## gas-phase reaction AlF → Al + F
PBE0-D3(BJ) results
d_reactant(Al-F), leaving ligand: 1.666 Å
overall Wiberg-Mayer bond order between the leaving ligand and the rest of the complex: 0.71
compliance-based force constant of the bond that breaks: 398 N/m
Q_Bader(L), L = leaving ligand, reactant geometry: -0.92 e
D_e (frozen fragment geometries): 652 kJ mol⁻¹